Calculated properties

At the r2SCAN+rVV10 level, a free-standing ZrO2 slab (parent phase: polar orthorhombic Pca21, orientation: (011), cation layers: 3) (polar axis c, bare, faces named by its polarization as cut) (remark: not checked against measurements; the film left that phase as it relaxed, and what it became depends on the search) shows a surface excess stress per side of the slab, parallel to the 5.27 Å cell axis (negative if compressive) of 0.56 N/m, an excess stress per surface transverse to the 5.27 Å cell edge (positive values tensile) of 3.78 N/m and an excess shear stress per face along the 5.27 Å cell edge (absolute value) of 0.41 N/m.